First-principles data

Calculations on rhombohedral Mg5Ag (space group R32) with DFT-PBEsol yield a heat of formation of -0.06 eV per atom.
Calculations on tetragonal ordered TlCl0.5Br0.5 (space group P4/mmm) with DFT-PBEsol yield a unit-cell parameter a of 4.557 angstrom, a c-axis length of 6.457 angstrom, a volumetric mass density of 6.490 g/cm^3 and a mean NN distance of 3.223 angstrom.